first intermediate in the aqueous cleavage of the Si-N bond of Si(NH2)3-NHSiH3 (a cluster model of silicon nitride) by H2O2 (keeping its O-O bond), 3 further explicit waters, etchant at 1 mol/L, associative path; at this point: adduct; B3LYP-D4/C-PCM; length of the Si–N bond to the leaving group: 1.747 Å; new-bond length d(Si–O): 1.791 Å; bond angle between the newly attached and departing groups: 86 °
the product complex of the gas-phase reaction Si(CH3)3(NHSi(CH3)3) + SiF(OH)(OSiH3)2 → Si(CH3)3(OSiF(OSiH3)2) + Si(CH3)3(NH2), singlet; second reactant: a molecular model of a silanol beside a fluoride; surface modeled: silica; ωB97X-D3(BJ); Si-N bond length (bond that breaks during the reaction): 4.17 Å; Mayer bond order for the silicon–nitrogen bond that undergoes cleavage in the reaction: 0.00; H-O bond length (bond that breaks during the reaction): 2.16 Å; Mayer bond order for the hydrogen–oxygen bond that undergoes cleavage in the reaction: 0.03; Si-O bond distance (bond that forms during the reaction): 1.67 Å; Mayer bond order of the Si–O bond formed in the reaction: 0.98
transition state of the gas-phase reaction Si(CH3)3(NHSi(CH3)3) + Si(OH)(NH2)3 → Si(CH3)3(OSi(NH2)3) + Si(CH3)3(NH2), singlet path; second reactant: a molecular model of a silanol on nitride; surface modeled: silicon nitride; ωB97X-D3(BJ); r(Si–N) for the bond being broken: 1.88 Å; breaking-bond Si-N MBO: 0.79; r(H–O) for the bond being broken: 1.50 Å; breaking-bond H-O MBO: 0.18; forming Si–O bond length: 2.26 Å; Mayer bond index for the forming Si-O bond: 0.35
transition state 2 of the aqueous Si(NH2)2F-NHSiH3 + HF reaction (Si-N cleavage, silicon nitride cluster model), no further explicit waters, etchant at 1 mol/L, associative path; at this point: Si-N breaks; B3LYP-D4/C-PCM; length of the Si–N bond to the leaving group: 2.989 Å; magnitude of the imaginary vibrational frequency: 71 cm⁻¹
second transition state in the aqueous cleavage of the Si-N bond of Si(NHSiH3)3-NH2 (a cluster model of silicon nitride) by acid hydrolysis with H3O⁺, 3 further explicit waters, etchant at 1 mol/L, associative path; at this point: Si-N breaks and H transfer; B3LYP-D4/C-PCM; length of the Si–N bond to the leaving group: 2.742 Å; magnitude of the imaginary vibrational frequency: 109 cm⁻¹
gas-phase reaction HfCp2Cl2 + cyclo[NHSiH2NHSiH2] → Hf(NHSiH2NHSiH2(cyclo[CHCHCHCHCH]))CpCl2, second reactant: a molecular model of a silazane ring of two Si; surface modeled: silicon nitride; ωB97X-D3(BJ) (remark: a structure keeps a stray imaginary mode); length of the silicon–nitrogen bond that reacts in the second reactant: 1.73 Å; Mayer's bond order for the reacting silicon-nitrogen bond in the second-listed reactant: 1.05; reaction-site Si charge in the second reactant from Hirshfeld population analysis: 0.42 e
the gas-phase reaction Si(CH3)3(N(CH3)2) + Si(OH)(CH3)(OSiH3)2 → Si(CH3)(OSiH3)2(OSi(CH3)3) + HN(CH3)2, second reactant: a molecular model of a silanol beside a methyl; surface modeled: a low-k organosilicate; ωB97X-D3(BJ); d(Si-N) for the reacting bond of reactant 1: 1.74 Å; Mayer bond index for the Si-N bond that reacts in the first reactant: 1.07; q(Si) (Hirshfeld, reactant 1): 0.41 e; length of the hydrogen–oxygen bond that reacts in the second reactant: 0.96 Å; Mayer's bond order for the reacting hydrogen-oxygen bond in the second-listed reactant: 0.93
fifth transition state in the aqueous cleavage of the Si-N bond of SiF3-NHSiH3 (a cluster model of silicon nitride) by water (helped by NH3), 3 further explicit waters, etchant at 1 mol/L, associative path; at this point: Si-N breaks; B3LYP-D4/C-PCM; length of the Si–N bond to the leaving group: 2.345 Å; magnitude of the imaginary vibrational frequency: 153 cm⁻¹
gas-phase reaction Si(CH3)3(N(CH3)2) + cyclo[OSiH2OSiH2OSiH2OSiH2] → Si(CH3)3(OSiH2OSiH2OSiH2OSiH2N(CH3)2), second reactant: a molecular model of a siloxane ring of four Si; surface modeled: silica; ωB97X-D3(BJ); d(Si-N) for the reacting bond of reactant 1: 1.74 Å; Mayer bond index for the Si-N bond that reacts in the first reactant: 1.07; q(Si) (Hirshfeld, reactant 1): 0.41 e; length of the silicon–oxygen bond that reacts in the second reactant: 1.63 Å; Mayer's bond order for the reacting silicon-oxygen bond in the second-listed reactant: 1.12; reaction-site Si charge in the second reactant from Hirshfeld population analysis: 0.5 e
first intermediate in the aqueous cleavage of the Si-N bond of SiH(NH2)2-NHSiH3 (a cluster model of hydrogen-rich nitride or polysilazane) by water, 3 further explicit waters, in pure water, associative path; at this point: adduct; B3LYP-D4/C-PCM; length of the Si–N bond to the leaving group: 1.742 Å; new-bond length d(Si–O): 1.755 Å; bond angle between the newly attached and departing groups: 94 °
fifth transition state in the aqueous cleavage of the Si-N bond of Si(NH2)3-NHSiH3 (a cluster model of silicon nitride) by water (helped by H2SO4), 3 further explicit waters, etchant at 1 mol/L, its parts already together, associative path; at this point: H transfer; B3LYP-D4/C-PCM; length of the Si–N bond to the leaving group: 1.779 Å; magnitude of the imaginary vibrational frequency: 682 cm⁻¹
second transition state in the aqueous cleavage of the Si-N bond of Si(NH2)2-NH in the ring Si(NH2)2NH(SiH2NH)2 (a cluster model of silicon nitride) by water, 3 further explicit waters, in pure water, associative path; at this point: H transfer; B3LYP-D4/C-PCM; length of the Si–N bond to the leaving group: 1.928 Å; magnitude of the imaginary vibrational frequency: 979 cm⁻¹
the second transition state in the aqueous cleavage of the Si-N bond of Si(NHSiH3)3-NH2 (a cluster model of silicon nitride) by HF with H3PO4, 3 further explicit waters, etchant at 1 mol/L, its parts already together, associative path; at this point: H transfer; B3LYP-D4/C-PCM; length of the Si–N bond to the leaving group: 2.012 Å; magnitude of the imaginary vibrational frequency: 658 cm⁻¹
gas-phase reaction Si(CH3)2(N(CH3)2)2 + SiF(OH)(OSiH3)2 → Si(CH3)2(N(CH3)2)(OSiF(OSiH3)2) + HN(CH3)2, second reactant: a molecular model of a silanol beside a fluoride; surface modeled: silica; ωB97X-D3(BJ); d(Si-N) for the reacting bond of reactant 1: 1.73 Å; Mayer bond index for the Si-N bond that reacts in the first reactant: 1.09; q(Si) (Hirshfeld, reactant 1): 0.43 e; length of the hydrogen–oxygen bond that reacts in the second reactant: 0.96 Å; Mayer's bond order for the reacting hydrogen-oxygen bond in the second-listed reactant: 0.93
first transition state in the aqueous cleavage of the Si-N bond of Si(OSi(OH)3)(OH)2-NHSiH3 (a cluster model of nitride with silica on it) by OH⁻, 3 further explicit waters, etchant at 1 mol/L, associative path; at this point: Si-O forms and H transfer; B3LYP-D4/C-PCM; length of the Si–N bond to the leaving group: 1.733 Å; magnitude of the imaginary vibrational frequency: 731 cm⁻¹; forming Si–O bond distance: 1.904 Å; bond angle between the attacking and departing groups: 86 °
third transition state in the aqueous cleavage of the Si-N bond of Si(NHSiH3)(OSiH3)(OH)-NHSiH3 (a cluster model of silicon oxynitride) by acid hydrolysis with H3O⁺, 3 further explicit waters, etchant at 1 mol/L, associative path; at this point: H transfer; B3LYP-D4/C-PCM; length of the Si–N bond to the leaving group: 2.026 Å; magnitude of the imaginary vibrational frequency: 952 cm⁻¹